Simulation summary

* Mo₃ReS₈ in Pmm2, no. 25, +1% uniaxial deformation along [010]: PBE+D3(BJ) unit cell dimension a 3.133 Å, b-axis length 12.16 Å, lattice parameter c 5.448 Å, mass density 5.843 g cm⁻³, mean nearest-neighbour (NN) spacing 2.393 Å, minimum first-shell distance around Mo 2.398 Å
* CdSe in Fm-3m: GGA-PBE unit cell dimension a 5.743 Å, mass density 6.712 g cm⁻³, mean nearest-neighbour (NN) spacing 2.871 Å, minimum first-shell distance around Se 2.871 Å, longest Se bond length in the first coordination shell 2.871 Å [experiment: CdSe (P63mc): density 5.653 g/cm³]
* CuBiTe₂ in R3̄m, no. 166: r²SCAN unit cell dimension a 4.245 Å, lattice parameter c 20.69 Å, mass density 8.141 g cm⁻³, mean nearest-neighbour (NN) spacing 2.929 Å
* Al₆P₅As in P3m1, no. 156, at p = 1 GPa: GGA-PBEsol unit cell dimension a 3.876 Å, lattice parameter c 18.98 Å, mass density 2.633 g cm⁻³, mean nearest-neighbour (NN) spacing 2.364 Å, minimum first-shell distance around P 2.357 Å, longest P bond length in the first coordination shell 2.368 Å
* InAlZnO₄ in R3m, no. 160, biaxially strained by +1% in the (0001) plane: GGA-PBE unit cell dimension a 3.328 Å, lattice parameter c 25.73 Å, mass density 5.475 g cm⁻³, mean nearest-neighbour (NN) spacing 1.969 Å, minimum first-shell distance around Al 1.884 Å, longest Al bond length in the first coordination shell 1.921 Å
* ordered Ge₁.₅Si₁.₅N₄ in P6̄, no. 174, +2% uniaxial deformation along [0001]: GGA-PBE unit cell dimension a 7.884 Å, lattice parameter c 3.087 Å, mass density 4.139 g cm⁻³, mean nearest-neighbour (NN) spacing 1.787 Å, minimum first-shell distance around Ge 1.853 Å, longest Ge bond length in the first coordination shell 1.878 Å
* SrMnCoAs₂ in I4̄m2, no. 119, biaxially strained by +0.8% in the (001) plane: GGA-PBEsol unit cell dimension a 3.925 Å, lattice parameter c 11.43 Å, mass density 6.627 g cm⁻³, mean nearest-neighbour (NN) spacing 2.487 Å, minimum first-shell distance around As 2.300 Å, longest As bond length in the first coordination shell 2.300 Å
* antifluorite Mg₂Sn: GGA-PBEsol unit cell dimension a 6.734 Å, mass density 3.639 g cm⁻³, mean nearest-neighbour (NN) spacing 2.916 Å [experiment: a = 6.76 Å (cF12), density 3.66 g/cm³ (300 K)]